Simulation summary

beta-N4Si3, Ti incorporated on the Si sublattice, charge -1, spin 1/2, about Cs symmetry, nucleus: Si with 4 N at 1.68 to 1.76 Å, 3.0 Å from the atom with the most spin, mean of 2 alike; r2SCAN on HSE06 geometries; net spin on the atom (in its Voronoi cell) 0.018 electrons
Ru (No. 194), Al impurity on the (0001) surface, unreconstructed, with the A step (close-packed, with a square microfacet), on the vicinal (01-19) surface with terraces 10.5 Å wide on average, between A and B steps in turn, one Al per 8.1 Å of step, with Al in place of a step-edge Ru atom; DFT-PBEsol; height above the unrelaxed step edge -0.01 Å; offset from the unrelaxed step edge towards the lower terrace -0.11 Å; shortest Al-Ru distance 2.62 Å